{"compound": "cubic GeV4S8", "method": "HSEsol", "volume [Å³/atom]": 17.5}
{"compound": "zirconium niobium telluride (Zr4NbTe4)", "space_group": "I4/m, No. 87", "method": "r2SCAN+DMFT at 600 K with a fixed double counting", "magnetic ions' share of the states at the poorer edge of the gap by DMFT, taken as 0 if there is no gap or a wide band sets it [%]": 0.00}
{"compound": "ordered TlTe0.25Se0.75", "space_group": "C2/c, No. 15", "method": "r2SCAN+rVV10", "density [g/cm³]": 7.96, "energy above competing phases [meV/atom]": 54, "cohesive energy [eV/atom]": 2.78}
{"compound": "Mg3In intermetallic", "space_group": "P6_3/mmc, No. 194", "method": "DFT-LDA", "net magnetic moment [μB/atom]": 0.00}